Relaxed structures from a DFT study of Mo(CH2CHCH2)4 adsorbed on Mo(110) precovered with 9.1 NH per nm²

They can include metastable forms and reference structures, such as a clean host or a free molecule. Learned potentials proposed many of the starting structures, and made any amorphous part.

A slab (C12H36Mo101N16), relaxed in rev-vdW-DF2 with the first 50 atoms held:
165
Lattice="13.6343 0 0 -4.5448 12.8545 0 0 0 27.5" pbc="T T F"
Mo 0 0 6
Mo 2.727 0 6
Mo 5.454 0 6
Mo 8.181 0 6
Mo 10.907 0 6
Mo -0.909 2.571 6
Mo 1.818 2.571 6
Mo 4.545 2.571 6
Mo 7.272 2.571 6
Mo 9.998 2.571 6
Mo -1.818 5.142 6
Mo 0.909 5.142 6
Mo 3.636 5.142 6
Mo 6.363 5.142 6
Mo 9.089 5.142 6
Mo -2.727 7.713 6
Mo 0 7.713 6
Mo 2.727 7.713 6
Mo 5.454 7.713 6
Mo 8.181 7.713 6
Mo -3.636 10.284 6
Mo -0.909 10.284 6
Mo 1.818 10.284 6
Mo 4.545 10.284 6
Mo 7.272 10.284 6
Mo 0.909 1.286 8.226
Mo 3.636 1.286 8.226
Mo 6.363 1.286 8.226
Mo 9.089 1.286 8.226
Mo 11.816 1.286 8.226
Mo 0 3.856 8.226
Mo 2.727 3.856 8.226
Mo 5.454 3.856 8.226
Mo 8.181 3.856 8.226
Mo 10.907 3.856 8.226
Mo -0.909 6.427 8.226
Mo 1.818 6.427 8.226
Mo 4.545 6.427 8.226
Mo 7.272 6.427 8.226
Mo 9.999 6.427 8.226
Mo -1.818 8.998 8.226
Mo 0.909 8.998 8.226
Mo 3.636 8.998 8.226
Mo 6.363 8.998 8.226
Mo 9.089 8.998 8.226
Mo -2.727 11.569 8.226
Mo 0 11.569 8.226
Mo 2.727 11.569 8.226
Mo 5.454 11.569 8.226
Mo 8.181 11.569 8.226
Mo 7.347 2.578 10.428
Mo 6.383 5.17 10.448
Mo 9.087 5.164 10.399
Mo 2.705 7.695 10.442
Mo 5.444 7.703 10.431
Mo 1.719 10.266 10.436
Mo 2.713 0.003 10.457
Mo 5.436 0.013 10.465
Mo 8.174 0.025 10.475
Mo 10.903 0.016 10.456
Mo 13.622 0.01 10.465
Mo -0.822 2.59 10.463
Mo 1.905 2.585 10.451
Mo 4.628 2.597 10.469
Mo 10.079 2.589 10.453
Mo -1.816 5.15 10.455
Mo 0.95 5.14 10.453
Mo 3.69 5.142 10.458
Mo -0.044 7.698 10.458
Mo 8.148 7.696 10.468
Mo 10.872 7.688 10.466
Mo -0.997 10.269 10.454
Mo 4.465 10.254 10.452
Mo 7.19 10.274 10.46
Mo 9.912 10.265 10.468
Mo 8.257 3.831 12.574
Mo 10.931 3.91 12.617
Mo 1.873 6.432 12.597
Mo 4.016 1.313 12.694
Mo 6.76 1.259 12.683
Mo 9.466 1.298 12.719
Mo 1.293 1.356 12.701
Mo 12.154 1.356 12.708
Mo 5.639 3.78 12.67
Mo 0.03 3.853 12.701
Mo 4.576 6.433 12.683
Mo -0.834 6.473 12.679
Mo 7.283 6.457 12.669
Mo 10.033 6.457 12.675
Mo 3.571 9.036 12.679
Mo 8.976 9.103 12.735
Mo -0.444 11.524 12.697
Mo 2.27 11.502 12.679
Mo 5.029 11.543 12.67
Mo -3.162 11.572 12.704
Mo 7.748 11.566 12.697
Mo 2.833 3.862 12.779
Mo -1.951 9.041 12.76
Mo 0.817 8.986 12.769
Mo 6.271 8.985 12.795
N 0.889 12.823 13.744
N 3.612 12.79 13.73
N 2.693 0.031 13.76
N 10.875 0.002 13.764
N 13.593 0.055 13.756
N -2.184 7.304 13.946
N 4.239 2.949 13.988
N 1.38 3.008 14.009
N 12.216 3.033 13.969
N 3.147 5.582 13.955
N 0.617 7.258 13.962
N -0.537 9.921 14.021
N 2.226 9.881 13.989
N -3.276 9.972 14.025
N 4.903 9.955 13.982
N 7.642 9.986 14.023
C 7.238 2.997 14.45
C 8.748 3.111 14.597
C 8.674 6.862 14.604
C 6.144 7.186 14.551
H 6.904 1.934 14.652
H 9.157 2.055 14.697
H 7.157 5.282 14.657
H 2.693 0.033 14.79
H 13.589 0.045 14.787
H 0.901 12.812 14.775
H 3.614 12.767 14.762
H 6.335 12.826 14.794
H 5.176 6.746 14.876
H 1.358 3.002 15.036
H 4.309 2.974 15.014
H 12.222 3.091 14.994
H 3.125 5.601 14.982
H 9.483 6.18 14.958
C 7.303 6.357 14.983
H 0.601 7.246 14.988
H -2.206 7.368 14.971
H 8.837 7.879 14.989
H 6.191 8.204 14.983
H -0.584 9.902 15.047
H 2.241 9.902 15.016
H 4.809 10.002 15.005
H -3.317 9.963 15.052
H 7.645 10.009 15.052
H 6.634 3.582 15.167
H 10.303 4.465 15.325
C 9.416 3.929 15.72
H 9.81 3.234 16.482
H 5.447 4.852 16.586
Mo 8.107 5.462 16.719
H 8.834 8.156 17.015
H 10.679 6.359 17.148
H 7.072 2.945 17.242
C 5.938 5.447 17.369
H 5.426 6.383 17.606
C 8.268 7.507 17.692
C 7.501 3.684 17.93
C 10.022 5.844 17.859
H 7.36 7.961 18.101
C 6.72 4.796 18.353
H 10.488 5.006 18.383
C 8.968 6.555 18.483
H 8.24 3.271 18.622
H 6.839 5.234 19.345
H 8.62 6.271 19.477

A slab (C12H36Mo101N16), relaxed in rev-vdW-DF2 with the first 50 atoms held:
165
Lattice="13.6343 0 0 -4.5448 12.8545 0 0 0 27.5" pbc="T T F"
Mo 0 0 6
Mo 2.727 0 6
Mo 5.454 0 6
Mo 8.181 0 6
Mo 10.907 0 6
Mo -0.909 2.571 6
Mo 1.818 2.571 6
Mo 4.545 2.571 6
Mo 7.272 2.571 6
Mo 9.998 2.571 6
Mo -1.818 5.142 6
Mo 0.909 5.142 6
Mo 3.636 5.142 6
Mo 6.363 5.142 6
Mo 9.089 5.142 6
Mo -2.727 7.713 6
Mo 0 7.713 6
Mo 2.727 7.713 6
Mo 5.454 7.713 6
Mo 8.181 7.713 6
Mo -3.636 10.284 6
Mo -0.909 10.284 6
Mo 1.818 10.284 6
Mo 4.545 10.284 6
Mo 7.272 10.284 6
Mo 0.909 1.286 8.226
Mo 3.636 1.286 8.226
Mo 6.363 1.286 8.226
Mo 9.089 1.286 8.226
Mo 11.816 1.286 8.226
Mo 0 3.856 8.226
Mo 2.727 3.856 8.226
Mo 5.454 3.856 8.226
Mo 8.181 3.856 8.226
Mo 10.907 3.856 8.226
Mo -0.909 6.427 8.226
Mo 1.818 6.427 8.226
Mo 4.545 6.427 8.226
Mo 7.272 6.427 8.226
Mo 9.999 6.427 8.226
Mo -1.818 8.998 8.226
Mo 0.909 8.998 8.226
Mo 3.636 8.998 8.226
Mo 6.363 8.998 8.226
Mo 9.089 8.998 8.226
Mo -2.727 11.569 8.226
Mo 0 11.569 8.226
Mo 2.727 11.569 8.226
Mo 5.454 11.569 8.226
Mo 8.181 11.569 8.226
Mo 0.023 7.727 10.419
Mo 2.776 7.729 10.447
Mo 5.5 7.714 10.399
Mo 8.191 7.709 10.417
Mo 7.246 10.282 10.443
Mo 1.808 2.577 10.453
Mo 4.532 2.586 10.47
Mo 7.258 2.595 10.478
Mo 9.98 2.591 10.455
Mo 12.713 2.586 10.45
Mo -1.741 5.167 10.452
Mo 0.99 5.179 10.452
Mo 3.716 5.173 10.452
Mo 6.441 5.159 10.452
Mo 9.167 5.159 10.459
Mo -2.724 7.723 10.452
Mo -0.943 10.261 10.477
Mo 1.786 10.269 10.472
Mo 4.514 10.271 10.463
Mo 9.959 10.252 10.479
Mo -1.91 12.836 10.457
Mo 0.818 12.833 10.457
Mo 3.544 12.834 10.457
Mo 6.272 12.832 10.465
Mo 9.005 12.839 10.464
Mo 7.337 6.439 12.641
Mo 3.749 8.963 12.61
Mo 6.444 9.09 12.585
Mo 3.187 1.249 12.694
Mo 5.913 1.231 12.695
Mo 0.47 1.278 12.692
Mo 8.64 1.257 12.685
Mo 11.385 1.307 12.667
Mo 0.371 3.903 12.681
Mo 3.103 3.88 12.681
Mo 5.84 3.853 12.705
Mo 8.548 3.885 12.717
Mo 11.256 3.929 12.695
Mo 1.857 6.413 12.69
Mo 4.619 6.427 12.658
Mo 10.015 6.445 12.655
Mo -0.873 6.45 12.692
Mo -1.724 9.037 12.688
Mo 1.028 9.012 12.677
Mo 9.115 9.041 12.682
Mo -2.871 11.606 12.77
Mo -0.135 11.589 12.767
Mo 2.64 11.564 12.777
Mo 5.367 11.628 12.782
Mo 8.05 11.659 12.788
N 9.963 2.583 13.744
N 12.682 2.621 13.749
N 1.776 2.602 13.751
N 4.507 2.563 13.752
N 7.239 2.55 13.752
N 2.474 9.818 13.943
N 3.213 5.543 13.95
N 0.468 5.557 13.972
N 11.381 5.587 13.958
N -0.311 9.847 13.963
N -3.101 9.855 13.958
N -1.467 12.51 14.028
N 1.273 12.485 14.012
N 4.006 12.521 14.026
N -4.184 12.569 14.036
N 6.721 12.631 14.019
C 8.513 5.702 14.504
C 5.973 5.822 14.506
C 7.539 9.716 14.476
H 7.359 7.499 14.701
C 6.017 9.72 14.668
H 7.92 10.742 14.729
H 4.503 2.55 14.783
H 7.242 2.511 14.784
H 9.986 2.548 14.775
H 1.774 2.595 14.782
H 12.682 2.604 14.78
H 5.909 4.754 14.828
H 8.553 4.642 14.857
H 9.412 6.21 14.901
H 3.213 5.524 14.978
H 0.504 5.551 14.998
H 11.455 5.596 14.983
H 5.109 6.344 14.984
C 7.288 6.399 14.964
H 4.51 8.139 14.967
H 2.451 9.807 14.969
H -3.128 9.909 14.983
H -0.339 9.896 14.987
H 5.727 10.75 14.953
H 1.237 12.499 15.039
H 6.688 12.68 15.047
H 8.13 9.051 15.133
H -1.501 12.494 15.055
H -4.202 12.575 15.063
H 3.982 12.567 15.053
C 5.218 8.76 15.567
H 4.578 9.365 16.231
Mo 6.406 7.242 16.695
H 9.082 7.829 16.713
H 5.578 4.579 16.934
H 3.776 6.449 17.03
H 7.43 9.748 17.231
C 8.53 7.245 17.462
C 6.136 5.199 17.644
H 9.014 6.306 17.741
C 4.434 6.928 17.766
C 6.954 9.031 17.91
H 7.007 4.706 18.088
H 3.983 7.774 18.288
C 5.436 6.167 18.417
C 7.698 7.916 18.392
H 6.185 9.466 18.555
H 5.757 6.424 19.427
H 7.518 7.495 19.382

A slab (C12H36Mo101N16), relaxed in rev-vdW-DF2 with the first 50 atoms held:
165
Lattice="13.6343 0 0 -4.5448 12.8545 0 0 0 27.5" pbc="T T F"
Mo 0 0 6
Mo 2.727 0 6
Mo 5.454 0 6
Mo 8.181 0 6
Mo 10.907 0 6
Mo -0.909 2.571 6
Mo 1.818 2.571 6
Mo 4.545 2.571 6
Mo 7.272 2.571 6
Mo 9.998 2.571 6
Mo -1.818 5.142 6
Mo 0.909 5.142 6
Mo 3.636 5.142 6
Mo 6.363 5.142 6
Mo 9.089 5.142 6
Mo -2.727 7.713 6
Mo 0 7.713 6
Mo 2.727 7.713 6
Mo 5.454 7.713 6
Mo 8.181 7.713 6
Mo -3.636 10.284 6
Mo -0.909 10.284 6
Mo 1.818 10.284 6
Mo 4.545 10.284 6
Mo 7.272 10.284 6
Mo 0.909 1.286 8.226
Mo 3.636 1.286 8.226
Mo 6.363 1.286 8.226
Mo 9.089 1.286 8.226
Mo 11.816 1.286 8.226
Mo 0 3.856 8.226
Mo 2.727 3.856 8.226
Mo 5.454 3.856 8.226
Mo 8.181 3.856 8.226
Mo 10.907 3.856 8.226
Mo -0.909 6.427 8.226
Mo 1.818 6.427 8.226
Mo 4.545 6.427 8.226
Mo 7.272 6.427 8.226
Mo 9.999 6.427 8.226
Mo -1.818 8.998 8.226
Mo 0.909 8.998 8.226
Mo 3.636 8.998 8.226
Mo 6.363 8.998 8.226
Mo 9.089 8.998 8.226
Mo -2.727 11.569 8.226
Mo 0 11.569 8.226
Mo 2.727 11.569 8.226
Mo 5.454 11.569 8.226
Mo 8.181 11.569 8.226
Mo 1.814 2.574 10.45
Mo -1.738 5.148 10.445
Mo 0.02 7.721 10.424
Mo 5.492 7.72 10.406
Mo 8.191 7.714 10.421
Mo 1.805 10.272 10.435
Mo 7.241 10.278 10.449
Mo -1.912 12.839 10.444
Mo 4.54 2.586 10.467
Mo 7.264 2.593 10.477
Mo 9.982 2.585 10.461
Mo 12.717 2.581 10.45
Mo 0.984 5.171 10.452
Mo 3.715 5.174 10.451
Mo 6.445 5.162 10.451
Mo 9.174 5.158 10.462
Mo -2.711 7.719 10.479
Mo 2.756 7.745 10.465
Mo -0.935 10.261 10.451
Mo 4.516 10.271 10.467
Mo 9.95 10.262 10.465
Mo 0.829 12.828 10.455
Mo 3.558 12.839 10.46
Mo 6.277 12.83 10.469
Mo 9.01 12.834 10.464
Mo 7.34 6.441 12.639
Mo -1.788 9.018 12.624
Mo 3.68 8.959 12.615
Mo 6.431 9.097 12.599
Mo 3.198 1.239 12.689
Mo 5.939 1.246 12.686
Mo 8.654 1.248 12.692
Mo 0.49 1.262 12.692
Mo 11.397 1.304 12.671
Mo 0.383 3.894 12.683
Mo 3.125 3.865 12.676
Mo 5.857 3.853 12.705
Mo 8.563 3.88 12.72
Mo 11.284 3.942 12.705
Mo 1.903 6.367 12.677
Mo 4.63 6.426 12.652
Mo 10.016 6.425 12.66
Mo 0.928 8.983 12.708
Mo 9.093 9.04 12.68
Mo -0.092 11.626 12.678
Mo -0.837 6.47 12.767
Mo 2.643 11.532 12.778
Mo -2.82 11.567 12.777
Mo 5.377 11.614 12.786
Mo 8.066 11.66 12.785
N 4.526 2.548 13.746
N 1.803 2.579 13.746
N 9.98 2.586 13.743
N 12.702 2.608 13.748
N 7.255 2.55 13.757
N 3.246 5.513 13.949
N 0.525 5.515 13.983
N 11.383 5.58 13.989
N -0.492 8.185 13.994
N -3.091 9.829 13.966
N 2.36 9.8 13.97
N -4.154 12.546 14.031
N -1.413 12.467 14.007
N 1.278 12.481 13.98
N 4.01 12.504 14.025
N 6.735 12.624 14.019
C 8.519 5.706 14.507
C 5.979 5.818 14.5
C 7.552 9.705 14.488
H 7.359 7.498 14.717
C 6.032 9.733 14.684
H 7.945 10.726 14.732
H 4.519 2.541 14.778
H 7.251 2.51 14.789
H 1.81 2.569 14.777
H 9.995 2.553 14.774
H 12.702 2.603 14.779
H 5.92 4.747 14.816
H 8.56 4.644 14.854
H 9.412 6.215 14.915
H 4.535 8.126 14.9
H 0.622 5.543 15.005
H 3.23 5.505 14.977
H 11.409 5.6 15.017
H 5.114 6.33 14.988
C 7.29 6.396 14.964
H -0.508 8.172 15.021
H -3.112 9.838 14.994
H 2.394 9.8 14.997
H 5.756 10.756 14.998
H -1.392 12.466 15.034
H 1.18 12.485 15.002
H 6.7 12.67 15.047
H 8.134 9.037 15.15
H -4.185 12.558 15.058
H 3.977 12.55 15.052
C 5.21 8.752 15.537
H 4.535 9.341 16.179
Mo 6.378 7.23 16.686
H 9.053 7.819 16.751
H 5.538 4.57 16.916
H 3.736 6.446 16.981
H 7.391 9.737 17.245
C 8.488 7.234 17.489
C 6.085 5.191 17.635
C 4.385 6.924 17.725
H 8.968 6.294 17.775
C 6.904 9.018 17.914
H 6.946 4.697 18.096
H 3.928 7.774 18.238
C 5.374 6.162 18.393
C 7.64 7.902 18.406
H 6.126 9.451 18.548
H 5.678 6.42 19.409
H 7.445 7.479 19.392

A slab (C12H36Mo101N16), relaxed in rev-vdW-DF2 with the first 50 atoms held:
165
Lattice="13.6343 0 0 -4.5448 12.8545 0 0 0 27.5" pbc="T T F"
Mo 0 0 6
Mo 2.727 0 6
Mo 5.454 0 6
Mo 8.181 0 6
Mo 10.907 0 6
Mo -0.909 2.571 6
Mo 1.818 2.571 6
Mo 4.545 2.571 6
Mo 7.272 2.571 6
Mo 9.998 2.571 6
Mo -1.818 5.142 6
Mo 0.909 5.142 6
Mo 3.636 5.142 6
Mo 6.363 5.142 6
Mo 9.089 5.142 6
Mo -2.727 7.713 6
Mo 0 7.713 6
Mo 2.727 7.713 6
Mo 5.454 7.713 6
Mo 8.181 7.713 6
Mo -3.636 10.284 6
Mo -0.909 10.284 6
Mo 1.818 10.284 6
Mo 4.545 10.284 6
Mo 7.272 10.284 6
Mo 0.909 1.286 8.226
Mo 3.636 1.286 8.226
Mo 6.363 1.286 8.226
Mo 9.089 1.286 8.226
Mo 11.816 1.286 8.226
Mo 0 3.856 8.226
Mo 2.727 3.856 8.226
Mo 5.454 3.856 8.226
Mo 8.181 3.856 8.226
Mo 10.907 3.856 8.226
Mo -0.909 6.427 8.226
Mo 1.818 6.427 8.226
Mo 4.545 6.427 8.226
Mo 7.272 6.427 8.226
Mo 9.999 6.427 8.226
Mo -1.818 8.998 8.226
Mo 0.909 8.998 8.226
Mo 3.636 8.998 8.226
Mo 6.363 8.998 8.226
Mo 9.089 8.998 8.226
Mo -2.727 11.569 8.226
Mo 0 11.569 8.226
Mo 2.727 11.569 8.226
Mo 5.454 11.569 8.226
Mo 8.181 11.569 8.226
Mo 1.906 2.583 10.45
Mo 7.354 2.584 10.429
Mo 10.075 2.569 10.442
Mo 9.109 5.167 10.443
Mo -0.024 7.705 10.414
Mo 2.708 7.693 10.448
Mo 5.442 7.701 10.432
Mo 8.134 7.705 10.45
Mo 10.88 7.688 10.45
Mo -0.989 10.262 10.45
Mo 1.733 10.272 10.435
Mo 2.716 0.001 10.456
Mo 5.442 0.012 10.461
Mo 8.177 0.023 10.481
Mo 10.906 0.011 10.455
Mo 13.626 0.007 10.463
Mo -0.831 2.583 10.468
Mo 4.63 2.6 10.468
Mo -1.809 5.143 10.464
Mo 3.684 5.147 10.461
Mo 0.932 5.153 10.46
Mo 6.386 5.169 10.45
Mo 4.468 10.254 10.453
Mo 7.193 10.269 10.458
Mo 9.91 10.259 10.461
Mo 8.258 3.814 12.598
Mo 1.821 6.421 12.602
Mo 9.955 6.459 12.618
Mo 1.312 1.347 12.703
Mo 4.026 1.314 12.689
Mo 6.769 1.254 12.678
Mo 9.486 1.316 12.73
Mo 12.167 1.349 12.713
Mo 0.082 3.796 12.69
Mo 5.64 3.779 12.672
Mo 10.979 3.935 12.71
Mo 4.56 6.437 12.686
Mo 7.26 6.445 12.669
Mo -0.892 6.497 12.681
Mo 3.584 9.034 12.682
Mo 9.032 9.046 12.737
Mo -1.892 9.071 12.688
Mo -0.419 11.538 12.688
Mo 2.285 11.491 12.684
Mo 5.042 11.543 12.67
Mo -3.153 11.559 12.702
Mo 7.769 11.556 12.694
Mo 2.845 3.874 12.782
Mo 0.834 8.965 12.775
Mo 6.288 8.99 12.787
N 0.901 12.823 13.742
N 3.627 12.793 13.721
N 2.71 0.016 13.756
N 13.619 0.034 13.755
N 6.346 12.847 13.762
N 11.354 5.642 13.913
N 4.244 2.947 13.986
N 1.419 2.985 14.015
N 12.28 2.991 13.996
N 3.122 5.602 13.962
N 0.535 7.24 13.994
N -3.218 9.919 14.005
N -0.523 9.923 13.997
N 2.24 9.871 13.998
N 4.924 9.953 13.982
N 7.681 9.961 14.009
C 7.202 2.962 14.447
C 6.124 7.192 14.539
H 6.867 1.897 14.64
C 8.699 3.095 14.644
C 8.648 6.864 14.634
H 9.139 2.045 14.701
H 7.128 5.28 14.69
H -0.006 0.022 14.786
H 2.71 0.025 14.787
H 0.903 12.811 14.773
H 3.628 12.776 14.753
H 6.355 12.826 14.793
H 11.437 5.571 14.935
H 5.147 6.773 14.868
H 1.38 2.986 15.042
H 4.311 2.961 15.013
H 12.361 3.063 15.018
H 3.11 5.614 14.989
H 9.448 6.196 15.02
C 7.273 6.365 14.993
H 0.571 7.236 15.02
H 8.791 7.885 15.015
H 6.182 8.215 14.958
H -3.216 9.928 15.032
H -0.621 9.9 15.019
H 2.261 9.89 15.024
H 4.834 9.999 15.005
H 7.669 9.993 15.037
H 6.584 3.543 15.155
H 10.254 4.258 15.624
C 9.266 3.838 15.866
H 5.316 4.972 16.527
H 9.459 3.098 16.663
Mo 7.99 5.47 16.766
H 8.796 8.14 17.046
H 6.805 3.017 17.281
C 5.794 5.564 17.32
H 10.565 6.302 17.296
H 5.315 6.528 17.512
C 8.177 7.529 17.712
C 7.244 3.747 17.973
C 9.863 5.813 17.983
H 7.27 8.025 18.07
C 6.503 4.901 18.349
H 10.28 4.97 18.539
C 8.807 6.569 18.549
H 7.939 3.31 18.696
H 6.599 5.35 19.338
H 8.409 6.316 19.532

A slab (C12H36Mo101N16), relaxed in rev-vdW-DF2 with the first 50 atoms held:
165
Lattice="13.6343 0 0 -4.5448 12.8545 0 0 0 27.5" pbc="T T F"
Mo 0 0 6
Mo 2.727 0 6
Mo 5.454 0 6
Mo 8.181 0 6
Mo 10.907 0 6
Mo -0.909 2.571 6
Mo 1.818 2.571 6
Mo 4.545 2.571 6
Mo 7.272 2.571 6
Mo 9.998 2.571 6
Mo -1.818 5.142 6
Mo 0.909 5.142 6
Mo 3.636 5.142 6
Mo 6.363 5.142 6
Mo 9.089 5.142 6
Mo -2.727 7.713 6
Mo 0 7.713 6
Mo 2.727 7.713 6
Mo 5.454 7.713 6
Mo 8.181 7.713 6
Mo -3.636 10.284 6
Mo -0.909 10.284 6
Mo 1.818 10.284 6
Mo 4.545 10.284 6
Mo 7.272 10.284 6
Mo 0.909 1.286 8.226
Mo 3.636 1.286 8.226
Mo 6.363 1.286 8.226
Mo 9.089 1.286 8.226
Mo 11.816 1.286 8.226
Mo 0 3.856 8.226
Mo 2.727 3.856 8.226
Mo 5.454 3.856 8.226
Mo 8.181 3.856 8.226
Mo 10.907 3.856 8.226
Mo -0.909 6.427 8.226
Mo 1.818 6.427 8.226
Mo 4.545 6.427 8.226
Mo 7.272 6.427 8.226
Mo 9.999 6.427 8.226
Mo -1.818 8.998 8.226
Mo 0.909 8.998 8.226
Mo 3.636 8.998 8.226
Mo 6.363 8.998 8.226
Mo 9.089 8.998 8.226
Mo -2.727 11.569 8.226
Mo 0 11.569 8.226
Mo 2.727 11.569 8.226
Mo 5.454 11.569 8.226
Mo 8.181 11.569 8.226
Mo 1.738 2.557 10.443
Mo 4.493 2.563 10.427
Mo -3.615 10.281 10.41
Mo 4.599 10.29 10.425
Mo 7.326 10.285 10.448
Mo -1.839 12.84 10.409
Mo 6.32 12.849 10.437
Mo 8.135 0 10.452
Mo 9.912 2.541 10.464
Mo 7.186 2.558 10.467
Mo 12.634 2.551 10.469
Mo -1.807 5.138 10.459
Mo 0.896 5.146 10.455
Mo 3.633 5.13 10.469
Mo 6.373 5.149 10.46
Mo 9.093 5.148 10.478
Mo -2.648 7.721 10.455
Mo 0.082 7.734 10.463
Mo 2.815 7.749 10.459
Mo 5.544 7.734 10.462
Mo 8.262 7.72 10.45
Mo -0.903 10.285 10.455
Mo 1.846 10.306 10.461
Mo 0.861 12.843 10.475
Mo 9.077 12.839 10.481
Mo 2.336 3.87 12.646
Mo -1.759 9.022 12.627
Mo 2.826 11.546 12.592
Mo 0.043 11.6 12.648
Mo 5.467 11.56 12.551
Mo 8.106 11.566 12.594
Mo 0.88 1.292 12.675
Mo 3.485 1.324 12.681
Mo 9.043 1.285 12.733
Mo 11.793 1.267 12.747
Mo -0.359 3.797 12.709
Mo 5.053 3.801 12.695
Mo 7.763 3.798 12.717
Mo 10.511 3.8 12.692
Mo 10.393 6.421 12.67
Mo -0.551 6.479 12.707
Mo 2.211 6.489 12.684
Mo 4.956 6.455 12.689
Mo 7.701 6.465 12.709
Mo 0.939 8.991 12.717
Mo 3.69 9.001 12.732
Mo 6.437 8.976 12.731
Mo 9.216 8.998 12.714
Mo -2.701 11.541 12.692
Mo 6.243 1.28 12.794
N 6.356 5.145 13.744
N 9.104 5.115 13.745
N 11.814 5.12 13.744
N 0.912 5.169 13.735
N 3.622 5.162 13.717
N 9.459 10.698 13.921
N 1.496 12.347 13.939
N 2.232 0.295 13.989
N 7.683 2.145 14.027
N -0.415 2.159 14.018
N 4.796 2.198 14.03
N 10.432 2.168 13.991
N -0.498 8.143 13.991
N 2.296 8.117 13.986
N 5.052 8.103 13.991
N 7.848 8.114 14.012
H 3.593 5.152 14.748
H 9.154 5.122 14.775
H 11.785 5.12 14.776
H 0.941 5.162 14.767
H 6.324 5.155 14.771
H 9.428 10.718 14.947
H 2.235 0.267 15.014
H -0.464 2.138 15.044
H 10.372 2.218 15.015
H 2.325 8.061 15.011
H 5.108 8.06 15.015
H -0.486 8.194 15.016
H 7.847 8.177 15.037
H 1.495 12.299 14.965
H 7.7 2.135 15.054
H 4.73 2.167 15.054
H 5.369 4.063 16.256
H 7.592 4.979 16.377
H 6.633 6.592 16.472
H 7.693 3.28 17.042
C 4.692 4.531 16.968
H 3.761 3.983 17.134
C 4.682 5.916 17.209
C 5.857 6.704 17.232
C 7.649 4.351 17.267
H 3.751 6.339 17.593
H 5.757 7.731 17.601
H 5.551 2.107 18.099
H 8.09 6.96 18.281
C 8.331 4.794 18.425
Mo 6.067 5.03 18.834
C 8.194 6.095 18.933
C 5.464 2.733 18.989
H 8.82 4.062 19.069
H 7.558 2.56 19.336
H 4.146 7.183 19.335
H 4.476 2.749 19.445
H 3.162 4.947 19.5
C 6.629 2.975 19.732
H 8.628 6.305 19.912
C 4.63 6.44 19.971
C 4.088 5.136 20.051
H 6.309 7.745 20.21
C 5.907 6.761 20.456
C 6.686 3.922 20.782
H 4.18 4.546 20.963
H 7.676 4.153 21.186
H 6.308 6.311 21.361
H 5.886 3.994 21.519

A slab (H16Mo100N16), relaxed in rev-vdW-DF2 with the first 50 atoms held:
132
Lattice="13.6343 0 0 -4.5448 12.8545 0 0 0 27.5" pbc="T T F"
Mo 0 0 6
Mo 2.727 0 6
Mo 5.454 0 6
Mo 8.181 0 6
Mo 10.907 0 6
Mo -0.909 2.571 6
Mo 1.818 2.571 6
Mo 4.545 2.571 6
Mo 7.272 2.571 6
Mo 9.998 2.571 6
Mo -1.818 5.142 6
Mo 0.909 5.142 6
Mo 3.636 5.142 6
Mo 6.363 5.142 6
Mo 9.089 5.142 6
Mo -2.727 7.713 6
Mo 0 7.713 6
Mo 2.727 7.713 6
Mo 5.454 7.713 6
Mo 8.181 7.713 6
Mo -3.636 10.284 6
Mo -0.909 10.284 6
Mo 1.818 10.284 6
Mo 4.545 10.284 6
Mo 7.272 10.284 6
Mo 0.909 1.286 8.226
Mo 3.636 1.286 8.226
Mo 6.363 1.286 8.226
Mo 9.089 1.286 8.226
Mo 11.816 1.286 8.226
Mo 0 3.856 8.226
Mo 2.727 3.856 8.226
Mo 5.454 3.856 8.226
Mo 8.181 3.856 8.226
Mo 10.907 3.856 8.226
Mo -0.909 6.427 8.226
Mo 1.818 6.427 8.226
Mo 4.545 6.427 8.226
Mo 7.272 6.427 8.226
Mo 9.999 6.427 8.226
Mo -1.818 8.998 8.226
Mo 0.909 8.998 8.226
Mo 3.636 8.998 8.226
Mo 6.363 8.998 8.226
Mo 9.089 8.998 8.226
Mo -2.727 11.569 8.226
Mo 0 11.569 8.226
Mo 2.727 11.569 8.226
Mo 5.454 11.569 8.226
Mo 8.181 11.569 8.226
Mo 7.351 2.586 10.439
Mo 10.085 2.582 10.446
Mo 9.086 5.143 10.411
Mo 6.398 5.166 10.43
Mo 2.699 7.7 10.449
Mo 5.432 7.711 10.414
Mo 8.148 7.701 10.445
Mo 1.72 10.271 10.446
Mo 2.713 0.002 10.457
Mo 5.441 0.02 10.469
Mo 8.179 0.024 10.47
Mo 10.905 0.006 10.453
Mo 13.622 0.008 10.463
Mo -0.818 2.592 10.462
Mo 1.91 2.589 10.457
Mo 4.622 2.598 10.462
Mo -1.818 5.147 10.457
Mo 0.952 5.145 10.462
Mo 3.695 5.151 10.461
Mo -0.045 7.7 10.463
Mo 10.866 7.688 10.464
Mo -0.994 10.27 10.459
Mo 4.457 10.257 10.462
Mo 7.189 10.266 10.472
Mo 9.916 10.268 10.466
Mo 8.266 3.872 12.576
Mo 10.887 3.918 12.608
Mo 1.881 6.433 12.605
Mo 4.615 6.385 12.632
Mo 7.303 6.442 12.567
Mo 4.021 1.314 12.693
Mo 6.75 1.277 12.683
Mo 9.413 1.319 12.681
Mo 1.289 1.366 12.703
Mo 12.134 1.38 12.698
Mo 5.654 3.784 12.656
Mo 0.029 3.859 12.705
Mo -0.851 6.478 12.688
Mo 10.017 6.495 12.668
Mo 3.587 9.012 12.694
Mo 6.295 8.977 12.737
Mo 8.978 9.075 12.726
Mo -0.437 11.522 12.706
Mo 2.288 11.501 12.694
Mo 5.03 11.541 12.686
Mo -3.163 11.581 12.702
Mo 7.748 11.584 12.704
Mo 2.843 3.847 12.782
Mo -1.953 9.044 12.772
Mo 0.817 8.983 12.777
N 10.855 0.035 13.747
N 0.897 12.834 13.745
N 3.607 12.826 13.744
N 2.693 0.035 13.759
N 13.585 0.074 13.755
N 3.212 5.593 13.931
N 4.306 2.939 13.99
N 1.379 3.016 14.017
N 12.187 3.066 13.963
N 0.611 7.245 13.966
N -2.24 7.298 13.968
N -0.537 9.921 14.033
N 2.24 9.876 13.994
N 4.944 9.909 13.97
N -3.295 9.969 14.015
N 7.634 9.95 13.996
H 2.691 0.038 14.79
H 10.845 0.026 14.778
H 13.583 0.07 14.786
H 0.932 12.834 14.775
H 3.627 12.825 14.774
H 1.354 3.012 15.045
H 4.387 2.964 15.014
H 12.195 3.11 14.989
H 3.255 5.604 14.957
H 0.598 7.234 14.992
H -2.265 7.341 14.993
H 2.25 9.904 15.021
H 4.875 9.947 14.994
H -3.365 9.955 15.04
H 7.593 9.952 15.021
H -0.578 9.905 15.059
